First-principles data

Calculations on H abstraction from adsorbed SiH3OC(CH3)(CHC(CH3)(O)), giving SiH2OC(CH3)(CHC(CH3)(O))* + H*, on Ni/Si-terminated NiSi(111) with harmonic transition-state theory on optB88-vdW//rev-vdW-DF2 (remark: the same calculation in rev-vdW-DF2 missed its lab check on barriers; the barrier may be too low, as DFT didn't follow the whole path) yield a log10 of the reverse rate constant in s⁻¹ at 300 °C, per site at unit coverages of 2.8 and a base-10 logarithm of the reactive sticking coefficient at 300 °C of 0.0.
With HSE06, we obtain for the (Vac_{Si}–C_{Si}) defect complex in 4H-silicon carbide (4H polytype, charge -1, spin 3/2, on the hexagonal site of Si and the quasi-cubic site of Si, about Cs symmetry, nucleus: Si with 4 C at 1.84 to 1.93 Å, 3.52 Å from the atom with the most spin, mean of 2 alike) (remark: the isotropic part lacks core polarization) an eigenvalue of A(²⁹Si) closest to zero of 8.11 MHz, an intermediate-magnitude principal value of the ²⁹Si hyperfine tensor of 8.93 MHz and a largest-magnitude principal component of A(²⁹Si) of 9.17 MHz.